r²SCAN predicts that a (101)-oriented surface of Ta-W compound Ta4W5 (I4/mmm) (film thickness 6.1 Å) has an average nearest-neighbor distance of 2.609 Å, a slab thickness between the outermost nuclei of 4.828 Å and a shortest interatomic distance of 2.599 Å. GGA-PBEsol gives a (001)-oriented surface of Pt-Ni-Zn compound Pt6Ni5Zn (Immm) (film thickness 5.7 Å) an average nearest-neighbor distance of 2.567 Å, a slab thickness between the outermost nuclei of 3.740 Å and a shortest interatomic distance of 2.531 Å.